{"formula": "I loss from SiH2I2* to give SiH2I* and I* on the Si-terminated (10-12) facet of TaSi2 already carrying 9.2 Cl adatoms per nm²", "case": "cell cross-section 1.53 nm^2", "xc": "rev-vdW-DF2", "remark": "this method missed its lab check on clean surfaces' barriers; the surface itself rearranges; the layer rearranges into a higher form than its reference, and a lower one may exist; the layer has a lower arrangement that the search missed; the barrier may be too high, as the path starts above the reactants' lowest state; counts from the reactant's rearranged layer; the top may be too high, as its layer is in a higher form than the reactant's; may include a further rebuilding of the surface; the layer is metastable; DFT didn't follow the whole path", "E_a of the reverse step, with the products adsorbed apart as the reference [eV]": 1.43}
{"formula": "the reaction H2* → 2 H* on Ru(10-15) precovered with 2.4 Me-amd per nm²", "case": "1.69 nm² cell, Me-amd: N,N'-dimethylacetamidinate", "xc": "optB88-vdW//rev-vdW-DF2", "remark": "the same calculation in rev-vdW-DF2 missed its lab check on clean surfaces' barriers", "E_a of the reverse step, with the products adsorbed apart as the reference [eV]": 1.13}
{"formula": "H loss from SiH2Cl2* to give SiHCl2* and H* on the Si-terminated (110) facet of Mo3Si already carrying 8.9 Cl adatoms per nm²", "case": "cell cross-section 1.35 nm^2", "xc": "rev-vdW-DF2", "remark": "this method missed its lab check on clean surfaces' barriers; the layer rearranges into a higher form than its reference, and a lower one may exist; the barrier may be too low, as DFT didn't follow the whole path", "E_a of the reverse step, with the products adsorbed apart as the reference [eV]": 1.13}
{"formula": "surface reaction H2(ad) → 2 H(ad) on Mo(321) with coadsorbed C6H6 (1.8 nm⁻²)", "case": "cell cross-section 1.67 nm^2", "xc": "RPBE//rev-vdW-DF2", "E_a of the reverse step, with the products adsorbed apart as the reference [eV]": 1.21, "TS energy vs. gas-phase reactant [eV]": -0.01}
{"formula": "BH3* dissociation into BH2* + H* on the Rh(211) surface at an acac coverage of 1.7 nm⁻²", "case": "1.78 nm² cell, acac: acetylacetonate", "xc": "r2SCAN+rVV10//rev-vdW-DF2", "remark": "the same calculation in rev-vdW-DF2 missed its lab check on clean surfaces' barriers; an adsorbed state may be short-lived; the slab's lower magnetic state isn't used", "E_a of the reverse step, with the products adsorbed apart as the reference [eV]": 0.50}
{"formula": "H loss from SiH2Cl2* to give SiHCl2* and H* on the Si-terminated (111) facet of CoSi2 already carrying 5.4 Co adatoms per nm²", "case": "cell cross-section 1.12 nm^2", "xc": "optB88-vdW//rev-vdW-DF2", "remark": "the same calculation in rev-vdW-DF2 missed its lab check on clean surfaces' barriers; the top lies below the separated reactants or products", "E_a of the reverse step, with the products adsorbed apart as the reference [eV]": -0.05, "TS energy vs. gas-phase reactant [eV]": -2.28}
{"formula": "reaction Si2H6* → 2 SiH3* on Ru/Si-terminated CsCl-type RuSi(110) precovered with 2.1 tmm per nm²", "case": "0.97 nm² cell, tmm: trimethylenemethane", "xc": "optB88-vdW//rev-vdW-DF2", "remark": "the same calculation in rev-vdW-DF2 missed its lab check on clean surfaces' barriers", "E_a of the reverse step, with the products adsorbed apart as the reference [eV]": 1.17, "TS energy vs. gas-phase reactant [eV]": -1.66, "difference in gas-referenced transition-state energy between the covered and clean surfaces (covered − clean) [eV]": 0.04}
{"formula": "HCN* → CH* + N* on Si-terminated tetragonal WSi2(112) with 12.1 N/nm² preadsorbed", "case": "cell cross-section 1.24 nm^2", "xc": "r2SCAN+rVV10//rev-vdW-DF2", "remark": "the same calculation in rev-vdW-DF2 missed its lab check on clean surfaces' barriers; the surface itself rearranges; the layer rearranges into a higher form than its reference, and a lower one may exist; the layer has a lower arrangement that the search missed; the barrier may be too high, as the path starts above the reactants' lowest state; the saddle has no imaginary mode on a rigid slab; counts from the reactant's rearranged layer; the top may be too high, as its layer is in a higher form than the reactant's; may include a further rebuilding of the surface; a lower path, on which other bonds change too, may exist; the barrier may be too low, as DFT didn't follow the whole path", "E_a of the reverse step, with the products adsorbed apart as the reference [eV]": 2.56}
{"formula": "reaction CoCl2* + Si* → CoCl* + SiCl* on Co/Si-terminated CoSi(100) precovered with 13.7 Si per nm²", "case": "cell cross-section 1.17 nm^2", "xc": "RPBE//rev-vdW-DF2", "remark": "the surface itself rearranges; the layer rearranges into a higher form than its reference, and a lower one may exist; the barrier may be too high, as the path starts above the reactants' lowest state; a lower path, on which other bonds change too, may exist; the path may rise further; the barrier may be too low, as DFT didn't follow the whole path; only an estimate, as no saddle converged", "E_a of the reverse step, with the products adsorbed apart as the reference [eV]": 2.16}
{"formula": "the reaction SiH3CH3* → CH3* + SiH3* on Ni/Si-terminated NiSi(111) precovered with 0.6 iPr-dad per nm²", "case": "1.54 nm² cell, iPr-dad: 1,4-diisopropyl-1,4-diazabutadiene", "xc": "RPBE//rev-vdW-DF2", "remark": "a lower path, on which other bonds change too, may exist", "E_a of the reverse step, with the products adsorbed apart as the reference [eV]": 3.04, "TS energy vs. gas-phase reactant [eV]": 2.11}
{"formula": "decomposition of Al(CH3)2Cl* to Al(CH3)2* + Cl* on the Al/Ni termination of NiAl(110) in the presence of preadsorbed aluminum (12.8 atoms/nm²)", "case": "cell cross-section 0.94 nm^2", "xc": "r2SCAN+rVV10//rev-vdW-DF2", "remark": "the same calculation in rev-vdW-DF2 missed its lab check on clean surfaces' barriers; an adsorbed state may be short-lived; the surface itself rearranges; further bonds break past the saddle", "E_a of the reverse step, with the products adsorbed apart as the reference [eV]": 0.07}
{"formula": "Ir(CH2CHCH)* → Ir* + CH2CHCH* (IrAl(110), Al/Ir-terminated, precovered with 5.9 Al(CH3) nm⁻²)", "case": "cell cross-section 1.02 nm^2", "xc": "rev-vdW-DF2", "remark": "this method missed its lab check on clean surfaces' barriers; the saddle is mainly another motion than the bond's breaking", "E_a of the reverse step, with the products adsorbed apart as the reference [eV]": 1.03}
{"formula": "AlH(CH3)2* dissociation to AlH(CH3)* and CH3* on the Al-terminated Al3Ti(110) surface at a precoverage of 15.0 F nm⁻²", "case": "cell cross-section 1.4 nm^2", "xc": "RPBE//rev-vdW-DF2", "remark": "the surface itself rearranges; the layer rearranges into a lower form than its reference; the layer has a lower arrangement that the search missed; the barrier may be too high, as the path starts above the reactants' lowest state; the saddle has no imaginary mode on a rigid slab; the layer rearranges into a higher form than its reference, and a lower one may exist; may include a further rebuilding of the surface; the saddle is mainly another motion than the bond's breaking", "E_a of the reverse step, with the products adsorbed apart as the reference [eV]": 3.21}
{"formula": "the reaction CH3OH* → CH3* + OH* on Ir(111) precovered with 1.9 hfac per nm²", "case": "1.61 nm² cell, hfac: hexafluoroacetylacetonate", "xc": "RPBE//rev-vdW-DF2", "remark": "the layer rearranges into a higher form than its reference, and a lower one may exist", "E_a of the reverse step, with the products adsorbed apart as the reference [eV]": 1.87}